rhombohedral AuLiF6 [R-3, #148], +1.6% biaxial strain in the (0001) plane by PBEsol → energy relative to the unstrained cell 0.440 meV/atom, mean in-plane stress, positive in tension 0.332 GPa
Hf6CN5 [P-3m1], -1% uniaxial strain along [1-100] by PET-OMat-S (machine-learned potential) → energy relative to the unstrained cell 1.236 meV/atom, uniaxial stress, positive in tension -3.392 GPa
α-AlH3, -2.25% biaxial strain in the (10-10) plane, other dimensions held by PBEsol → lowest optical phonon at the zone centre (negative if imaginary) 288.5 cm⁻¹, mean electronic relative permittivity 5.200, long-wavelength refractive index (mean over directions) 2.280
Sn4O7Te [Pmm2] by MACE-MPA-0 (machine-learned potential) (remark: without LO-TO splitting) → top optical phonon 639 cm-1